Computed values

Ca2LaIr in Cmcm by r2SCAN+rVV10 -> electric field gradient V_zz at La 0.73 ×10²¹ V/m², quadrupole asymmetry parameter for lanthanum 0.43
Y2Fe2RhIr2B4 in Fmmm by r2SCAN meta-GGA -> electric field gradient V_zz at Ir 23.4 ×10²¹ V/m², quadrupole asymmetry parameter for iridium 0.05, Ir quadrupolar coupling magnitude 463 MHz, highest NQR transition frequency for Ir 231 MHz